Simulation summary

Q: What does PBEsol ΔSCF on r2SCAN+rVV10 geometries give for a surface Si atom (bonded to 3 O, and to O of the adsorbate; 1.0 Å below the adsorbate-free surface's top heavy atom) beside reacted benzaldehyde (inserted into a surface Si-O bond) on dehydrated amorphous SiO2 with strained, exposed Si sites and 1.4 free OH/nm² (θ = 0.69 nm⁻²) (remark: its lab check passed, but had no case like this; one small patch, and a learned potential made the glass; the surface is metastable, as it has a lower form; other products may be lower)?
A: The Si 2p3/2 XPS binding energy referred to the vacuum level of the surface before adsorption and calibrated to a single measured peak is 108.48 eV and the Si 2p3/2 BE shift from the substrate signal is -0.09 eV.

Task: estimate the PBEsol ΔSCF on r2SCAN+rVV10 geometries result for a surface Si atom (bonded to 2 Si, and to 2 Cl of the adsorbate; 0.7 Å above the adsorbate-free surface's top heavy atom) beside reacted Cl2 (split into 2 × Cl (on Si)) on hydrogen-terminated silicon (111) with one hydrogen atom on each outermost silicon atom (θ = 0.87 nm⁻²) (remark: other products may be lower).
Answer: Si 2p3/2 XPS binding energy referred to the vacuum level of the surface before adsorption and calibrated to a single measured peak 105.87 eV and Si 2p3/2 BE shift from the substrate signal 1.75 eV